First-principles data

scalar-relativistic MP2 predicts that an isolated neutral Ru–La atom pair (lowest-energy electronic solution found, vs. two non-interacting atoms) (remark: not checked against measurements) has an interaction energy (1.2 Å apart) of 91.69 eV, an interaction energy (1.3 Å apart) of 53.11 eV and an interaction energy (1.4 Å apart) of 28.98 eV.
scalar-relativistic MP2 predicts that an isolated pair of neutral Ag and Cs atoms (lowest electronic state found, relative to the separate atoms) (remark: not checked against measurements) has an interaction energy (0.45 Å apart) of 4756.1 eV, an interaction energy (0.5 Å apart) of 3524.9 eV, an interaction energy (0.6 Å apart) of 1992.0 eV, an interaction energy (0.7 Å apart) of 1163.9 eV, an interaction energy (0.8 Å apart) of 726.5 eV and an interaction energy (0.9 Å apart) of 462.4 eV.
scalar-relativistic LDA predicts that an isolated neutral Br–W atom pair (lowest-energy electronic solution found, vs. two non-interacting atoms) (remark: not checked against measurements; lacks spin-orbit coupling, which matters here) has an interaction energy (1.8 Å apart) of 1.107 eV, an interaction energy (2 Å apart) of -2.617 eV and an interaction energy (2.2 Å apart) of -4.102 eV.
scalar-relativistic CCSD(T) gives an isolated neutral Sc–Zr atom pair (lowest-energy electronic solution found, vs. two non-interacting atoms) (remark: not checked against measurements) an interaction energy (1.5 Å apart) of 13.07 eV, an interaction energy (1.6 Å apart) of 7.562 eV, an interaction energy (1.8 Å apart) of 1.949 eV, an interaction energy (2 Å apart) of -0.332 eV and an interaction energy (2.2 Å apart) of -0.506 eV.